DFT results

DFT (LDA) predicts that Li4ZrTiO6 [C2] (remark: doubtful: it includes the strain energy of another functional's geometry) has an energy relative to the composition-weighted average of Li2ZrO3 and Li2TiO3 in their C2/c forms of 4.400 meV/atom.